When the etch step (*O)3SiF + HF(g) → (*O)2SiF2 + *OH (HF breaking the Si-O back bond, with a neighbouring group of the surface as the proton's relay) on amorphous SiO2 with 1.4 × 10¹⁴ free OH groups/cm² (attack on the 1.62 Å bond of the Si with pre-reaction bonds to F (1.58 Å) and O (1.62, 1.64, 1.66 Å), in a cell of 1.45 nm²) is calculated with transition-state theory on r²SCAN+rVV10 (remark: this method missed its lab check on barriers; one patch of a glass that a learned potential made; one site of one small amorphous model; the surface is metastable, as it has a lower form), the log10 reaction rate (s⁻¹ per free site, from gas, 1 Torr, 25 °C) is -15.8, the log10 reaction rate (s⁻¹ per free site, from gas, 1 Torr, 250 °C) is -8.0, the log10 reaction rate (s⁻¹ per free site, from gas, 1 Torr, 600 °C) is -3.7, the log10(k/s⁻¹) for barrier crossing from the adsorbed state at 25 °C is -13.0, the log10(k/s⁻¹) for barrier crossing from the adsorbed state at 250 °C is -2.3 and the log10(k/s⁻¹) for barrier crossing from the adsorbed state at 600 °C is 3.3.
When the etch step (*O)(*Si)(*SiF)SiF + HF(g) → (*O)(*SiF)SiF2 + *SiH (HF breaking the Si-Si back bond; O inserted in one of its back bonds) on Si(100)-2×1 with the dangling bond of every dimer atom saturated by one F (1.18 nm² supercell) is calculated with transition-state theory on HSE06-D3(BJ)//r²SCAN+rVV10 with a ωB97M-V cluster correction (remark: r2SCAN+rVV10 missed its lab check on barriers), the log10 reaction rate (s⁻¹ per free site, from gas, 1 Torr, 25 °C) is -17.9, the log10 reaction rate (s⁻¹ per free site, from gas, 1 Torr, 250 °C) is -8.9, the log10 reaction rate (s⁻¹ per free site, from gas, 1 Torr, 600 °C) is -4.0, the log10(k/s⁻¹) for barrier crossing from the adsorbed state at 25 °C is -14.7, the log10(k/s⁻¹) for barrier crossing from the adsorbed state at 250 °C is -3.2 and the log10(k/s⁻¹) for barrier crossing from the adsorbed state at 600 °C is 2.9.
We ran transition-state theory on HSE06-D3(BJ)//r²SCAN+rVV10 with a CCSD(T) cluster correction on the reaction GeCl2(g) + H* → GeHCl2* (insertion in a surface bond) at a surface Ge atom next to Ge on H-terminated Si(001)-(2×1) (2.36 nm² surface cell) (remark: not checked against measurements) and found that its log10 reaction rate (s⁻¹ per free site, from the gas, 1 Torr, 400 °C) is -3.8, its log10 reaction rate (s⁻¹ per free site, from the gas, 1 Torr, 600 °C) is -2.6, its log10 reaction rate (s⁻¹ per free site, from the gas, 1 Torr, 800 °C) is -1.8, its log10 reaction rate (s⁻¹ per free site, from the gas, 1 Torr, 1000 °C) is -1.2, its log10(k/s⁻¹) from the adsorbed state at 400 °C is 3.5 and its log10(k/s⁻¹) from the adsorbed state at 600 °C is 5.6.